Calculated properties

crystal; space group; case; method; remark; result
Al4 As3 N1; No. 38; external pressure of 4 GPa; PET-MAD-S 1.6 (machine-learned potential); -; V/N 18.4 Å³ per atom
Ag10 Mn1; No. 12; -; r²SCAN; -; magnetic moment per atom 0.40 μB per atom
C₁₈H₁₀S₄; No. 2; external pressure of 2 GPa; HSE06+D3; -; theoretical bandgap energy 1.47 eV
As1 Mn1 Ti1; No. 189; FM configuration; GGA-PBEsol; doubtful: the average over energy may be far from the value at the Fermi level itself, and can even change the other way; density of states N(E) averaged over approximately EF ± 0.2 eV 0.741 states/eV per atom
V2GaC; P63/mmc; +1% uniaxial strain along [1-100]; HSE; -; theoretical bandgap energy 0.00 eV
Bi2 Pd1 Zr6; No. 189; -; SevenNet-0 (machine-learned potential); -; formation energy -0.38 eV per atom
O9 Pb1 Ta7; No. 123; -; MACE-MPA-0 (machine-learned potential); -; bulk modulus B 201 GPa
Mn2Ga2S5; P-3m1; no spin; vdW-DF-C09; -; density of states N(E) averaged over approximately EF ± 0.4 eV 0.590 states/eV per atom
Cu1 Ga2 Hf1; No. 63; -; r2SCAN+SOC; -; density of states N(E) averaged over approximately EF ± 0.2 eV 0.437 states/eV per atom
CH₃F₂NOS; No. 2; +2% equibiaxial strain in (100); MACE-MPA-0+D3(BJ) (machine-learned potential); doubtful: it relaxed to a cell whose proportions differ from the given one's by over 8%; "strain-induced change in total energy 0.729 meV atom⁻¹; average in-plane stress (tensile positive) 0.460 GPa"
cubic perovskite PbSnO₃; No. 221; -; LDA+U; -; electron effective mass 0.22 m0
B1 Ta1; No. 63; -; PET-MAD-S 1.6 (machine-learned potential); -; formation energy -0.89 eV per atom
Cd4 Hg2 S3 Se3; No. 156; -; GGA-PBEsol; -; theoretical bandgap energy 0.00 eV
Mg1 Ni1 Sc2; No. 123; -; GGA-PBEsol; -; formation energy -0.28 eV per atom
Br6 Ca1 Li2 Mg1; No. 146; -; SevenNet-l3i5 (machine-learned potential); -; formation energy -1.73 eV per atom
MnBiO4; I41/amd; spins up-down-up-down; GGA-PBEsol; -; "largest atomic spin magnetic moment 1.563 Bohr magnetons; energy difference ΔE with respect to the FM-initialised solution 8.731 meV per Mn atom"